Computed values

Within r2SCAN+rVV10, Cmcm BaPd(010) on F-43m SiC(110) is found to have a shortest distance across of 2.51 Å and an interface dipole of -2.56 eV.

SrPd₂ (111) [Fd3̄m] on a MoSe₂ (0001) [P6₃/mmc] substrate was studied in r2SCAN+rVV10, where its shortest distance across equals 2.72 Å and its interface dipole equals -1.52 eV.

Pm-3m FeNi3(110) on Fm-3m HfO2(110) was studied in r2SCAN+rVV10, where its shortest distance across equals 1.93 Å and its interface dipole equals 1.06 eV.

Fm-3m Ag(110) on P-4m2 HgCdTe2(100) [zincblende (110)], fit 2 was studied in r2SCAN+rVV10, where its shortest distance across equals 2.69 Å and its interface dipole equals -0.572 eV.